breakup of surface-bound CCCCC into adsorbed CCCC and a C adatom on the ruthenium/silicon-terminated (110) face of RuSi with the CsCl crystal structure by optB88-vdW//rev-vdW-DF2 (remark: not checked against measurements; the surface itself rearranges) → energy of reaction with all species adsorbed separately 0.18 eV
F atom transfer from adsorbed PF$_3$ to the Si-terminated Mo$_3$Si(110) surface, leaving PF$_2$* by r²SCAN+rVV10//rev-vdW-DF2 (remark: not checked against measurements) → energy of reaction with all species adsorbed separately -0.01 eV
GaF$_3$(01$\bar{1}$2) slab at its fivefold-coordinated site, ligand transfer F* + SiHCl(CH3)2 → Cl* + SiHF(CH3)2, which hands Cl to a top Ga atom (originally bonded to 5 F), 2.01 nm² cell by RPBE//r²SCAN+rVV10 (remark: not checked against measurements; the ligand ends on another atom) → E$_{rxn}$, isolated reactants to isolated products -0.46 eV, E$_{des}$ of the gaseous product -0.43 eV
the reaction CHC* → C2* + H* on Si-terminated tetragonal WSi2(112) by rev-vdW-DF2 (remark: not checked against measurements) → energy of reaction with all species adsorbed separately 1.04 eV
NH$_2$/NH-terminated amorphous Si$_3$N$_4$ (4.3 NH$_2$/nm², 4.3 NH/nm²), reaction N-H* + Mo(MeCp)(CO)2(NO) → N-Mo(CO)2(NO)* + MeCpH (Mo(MeCp)(CO)2(NO) = dicarbonyl(methylcyclopentadienyl)(nitrosyl)molybdenum) at a full inhibitor layer of acetylacetone (enol) (bound by Hacac + NH2* → C5H7O2* + NH3; 3.4 per nm²), less one molecule per cell,, 1.16 nm² cell by HSE06-D3(BJ)//r²SCAN+rVV10 (remark: not checked against measurements; its edge-sharing tetrahedra may be unusually reactive; one patch of a glass that a learned potential made; the separated products may be too high; the slab has a lower form) → ΔE, separated reactants → separated products 1.93 eV
Sc(CH$_3$NCH$_2$)* ⟶ Sc* + CH$_3$NCH$_2$* dissociation on the mixed Al/Sc-terminated (111) facet of Al$_3$Sc by optB88-vdW//rev-vdW-DF2 (remark: this method puts whole depositions too far uphill) → energy of reaction with all species adsorbed separately 0.45 eV
the reaction CH2N* → CH2* + N* on Si/Ti-terminated C54-TiSi2(131) (axes a < b < c) by rev-vdW-DF2 (remark: not checked against measurements) → energy of reaction with all species adsorbed separately -0.56 eV
IrCl(CO)3* + AlCl3* -> Ir(CO)3* + AlCl4* on Al/Ir-terminated IrAl (110) by r²SCAN+rVV10//rev-vdW-DF2 (remark: this method puts whole depositions too far uphill) → energy of reaction with all species adsorbed separately -0.02 eV
organosilicate glass (SiCOH) with 25% of its bridges as Si-CH$_2$-Si (Si$_{32}$C$_{16}$O$_{48}$H$_{32}$ model), reaction Si-C + NH3 → Si-NH2 + H-C of one molecule with one Si-C bond, at one 1.84 Å bond picked for a low product, with the attacked Si bonded to 3 O and 1 C, and the leaving C to 2 H and 2 Si at angles of 106°, 111° and 117° to the bond by PBE0-D3(BJ) on r²SCAN+rVV10 geometries (remark: the same calculation in r2SCAN+rVV10 missed its lab check on reaction energies; the glass is a bond-switching model) → energy of reaction from the separated gas molecule and glass, negative when energetically favored -0.67 eV
Si$_{0.5}$Ge$_{0.5}$(100)-(2×1):Cl (1 Cl per dimer atom), reaction Cl* + AsH3 → AsH2* + HCl, 1.22 nm² cell by optB88-vdW//r²SCAN+rVV10 (remark: not checked against measurements; one random arrangement of the alloy) → reaction energy from the separated reactants to the adsorbed products 0.23 eV, ΔE, separated reactants → separated products 0.25 eV, by-product desorption energy 0.02 eV
bare Ru(0001) surface, reaction RuO4 → RuO3* + O* at a full inhibitor layer of butanal (bound by butanal → C4H7O* + ½ H2; 3.8 per nm²), 1.57 nm² cell by rev-vdW-DF2//r²SCAN+rVV10 (remark: not checked against measurements; the inhibitors move aside, over an unknown barrier) → reaction energy from the separated reactants to the adsorbed products -3.09 eV
Cu(111) surface reaction AlH$_3$(N(CH$_3$)$_3$) → AlH$_3$ + N(CH$_3$)$_3$ (all species adsorbed) by r²SCAN+rVV10//rev-vdW-DF2 (remark: this method puts whole depositions too far uphill) → energy of reaction with all species adsorbed separately 0.26 eV
reaction SiF* → F* + Si* on Ni/Si-terminated NiSi(010) (axes b < a < c) by r²SCAN+rVV10//rev-vdW-DF2 (remark: not checked against measurements) → energy of reaction with all species adsorbed separately -0.09 eV
H-elimination step cyclo[C(CHCH)CHCHCHCH]* → cyclo[C(CCH)CHCHCHCH]* + H* on a CoAl(110) slab with Al/Co termination by r²SCAN+rVV10//rev-vdW-DF2 (remark: not checked against measurements; the slab's lower magnetic state isn't used) → energy of reaction with all species adsorbed separately -0.56 eV
AlN(0001), with NH2 on three in four of the top Al atoms and NH3 on the rest, reaction N-H* + Ru(EtCp)(dmpd) → N-Ru(dmpd)* + EtCpH (Ru(EtCp)(dmpd) = (2,4-dimethylpentadienyl)(ethylcyclopentadienyl)ruthenium), 1.00 nm² cell by optB88-vdW//r²SCAN+rVV10 (remark: not checked against measurements; the polar slab has an unscreened field) → reaction energy from the separated reactants to the adsorbed products 1.84 eV, ΔE, separated reactants → separated products 3.29 eV, ΔE, separated reactants → separated products, annealed surface 0.44 eV, by-product desorption energy 1.45 eV
a-WO$_3$ surface (4.1 OH nm⁻²) representing the native oxide of tungsten, reaction O-H* + Ru(C6H6)(chd) → O-Ru(chd)(C6H6·H)* (Ru(C6H6)(chd) = (benzene)(1,3-cyclohexadiene)ruthenium), 1.46 nm² cell by rev-vdW-DF2//r²SCAN+rVV10 (remark: not checked against measurements; one patch of a glass that a learned potential made) → reaction energy from the separated reactants to the adsorbed products -0.74 eV
decomposition of surface-bound CH$_3$CHCH$_2$ to surface-bound CH$_3$CCH$_2$ and hydrogen adatom on Mo(110) by r²SCAN+rVV10//rev-vdW-DF2 (remark: not checked against measurements) → energy of reaction with all species adsorbed separately -0.58 eV
decomposition of adsorbed SiH$_2$Br to adsorbed SiH$_2$ and adsorbed Br on silicon-terminated TiSi(210) (indexed with b < c < a) by optB88-vdW//rev-vdW-DF2 (remark: not checked against measurements) → energy of reaction with all species adsorbed separately -0.14 eV
decomposition of surface-bound CH$_2$CHCHCH$_2$O to surface-bound CH$_2$CHCHCHO and hydrogen adatom on Rh(111) by optB88-vdW//rev-vdW-DF2 (remark: not checked against measurements) → energy of reaction with all species adsorbed separately -0.49 eV
the reaction TaCl5* → TaCl4* + Cl* on Al-terminated Al3Ta(110) by rev-vdW-DF2 (remark: this method puts whole depositions too far uphill; the program warned about an electronic state) → energy of reaction with all species adsorbed separately -0.96 eV
Al$_2$SiO$_5$ glass, reaction Si-O + NH3 → Si-NH2 + H-O of one molecule with one Si-O bond, at one 1.61 Å bond picked as typical, with the attacked Si bonded to 4 O, and the leaving O to 1 Si and 1 Al at an angle of 150° to the bond by r²SCAN+rVV10 (remark: this method missed its lab check on reaction energies; a learned potential made the glass; other bonds change too; the search is unsure in glasses with a metal; the attacked bond doesn't fully break) → energy of reaction from the separated gas molecule and glass, negative when energetically favored 1.49 eV
splitting of CHCHO* into co-products HCO* and CH* on the (111) face of iridium by rev-vdW-DF2 (remark: not checked against measurements) → energy of reaction with all species adsorbed separately -0.42 eV
NH$_2$-covered SiO$_2$(101) in the α-cristobalite phase with an areal density of 4.9 NH$_2$/nm², reaction aniline → NHPh* + H* (by N-H scission, opening one of the surface's Si-O bonds), 1.63 nm² cell by HSE06-D3(BJ)//r²SCAN+rVV10 (remark: not checked against measurements; the slab has a lower form; the surface is metastable, as it has a lower form) → reaction energy from the separated reactants to the adsorbed products 0.73 eV
F atom transfer from adsorbed MoF$_4$ to the Si-terminated (112) surface of tetragonal MoSi$_2$, leaving MoF$_3$* by r²SCAN+rVV10//rev-vdW-DF2 (remark: this method puts whole depositions too far uphill) → energy of reaction with all species adsorbed separately -0.86 eV
Si$_{44}$O$_{66}$ model of amorphous SiOₓ with x = 1.5, reaction Si-Si + HF → Si-F + H-Si of one molecule with one Si-Si bond, mean over 3 typical bonds by rev-vdW-DF2 on r²SCAN+rVV10 geometries (remark: the same calculation in r2SCAN+rVV10 missed its lab check on reaction energies; the glass is a bond-switching model) → energy of reaction from the separated gas molecule and glass, negative when energetically favored -0.56 eV
surface reaction CpAl(CH$_3$CH(CH$_2$)CH$_3$)2(ads) → Al(CH$_3$CH(CH$_2$)CH$_3$)2(ads) + Cp(ads) on Al/Ni-terminated NiAl(110) by rev-vdW-DF2 (remark: this method puts whole depositions too far uphill) → energy of reaction with all species adsorbed separately -0.69 eV
amorphous Al$_2$O$_3$ with 7.2 OH/nm², reaction O-H* + MoCp2H2 → O-MoH2(C5H5)* + CpH (MoCp2H2 = bis(cyclopentadienyl)dihydridomolybdenum) at a full inhibitor layer of acetylacetone (enol) (bound by Hacac + OH* → C5H7O2* + H2O; 3.6 per nm²), less one molecule per cell,, 1.11 nm² cell by HSE06-D3(BJ)//r²SCAN+rVV10 (remark: not checked against measurements; one patch of a glass that a learned potential made; the separated products may be too high; the slab has a lower form) → ΔE, separated reactants → separated products 1.48 eV
amorphous HfO$_2$ with 6.7 OH/nm², reaction Hf(NMe2)4 → HfC8H24N4(H)* (in which the surface's O-H bond parts, with what it took from the surface in brackets; Hf(NMe2)4 = tetrakis(dimethylamido)hafnium) at a full inhibitor layer of methanesulfonic acid (bound by MeSO3H + OH* → CH3SO3* + H2O; 4.2 per nm²), 1.19 nm² cell by ωB97M-V//r²SCAN+rVV10 (remark: not checked against measurements; a product has no bond to the surface, and might desorb; one patch of a glass that a learned potential made; other bonds change too) → reaction energy from the separated reactants to the adsorbed products -0.65 eV
Al(111) with 0.9 Br/nm² on the terrace, etch step *AlBr + *Br → AlBr2(g) (the Al is an adatom, and takes Br from the terrace), 1.10 nm² cell by rev-vdW-DF2//r²SCAN+rVV10 (remark: not checked against measurements) → ΔE to the adsorbed final state, prior to desorption -0.27 eV
the reaction SiCl2N(C(CH3)(NCH3))(CH3)* → SiClN(C(CH3)(NCH3))(CH3)* + Cl* on Si-terminated CoSi2(111) by r²SCAN+rVV10//rev-vdW-DF2 (remark: not checked against measurements) → energy of reaction with all species adsorbed separately 0.07 eV
otherwise Cl-saturated Ge(001)(2×1), reaction SiH4(g) → SiH3* + H* (dissociative adsorption) at the two atoms of one dimer (bare Ge and bare Ge), 2.56 nm² cell by rev-vdW-DF2//r²SCAN+rVV10 (remark: not checked against measurements) → energy change on going from the separated reactants to the product -1.32 eV
hydrogenated amorphous silicon carbonitride (SiCN:H) with 39% H (modelled as Si36N22C28H54), reaction Si-CH3 + H2S → Si-SH + CH4 of one molecule with one Si-CH3 bond, at one 1.86 Å bond picked as typical, with the attacked Si bonded to 2 N and 2 C, and the leaving C to 3 H and 1 Si at angles of 110°, 111° and 112° to the bond by r²SCAN+rVV10 (remark: this method missed its lab check on reaction energies; the glass is a bond-switching model) → reaction energy (relative to the gas-phase molecule and pristine glass, by-product in the gas phase, negative if exothermic) -0.83 eV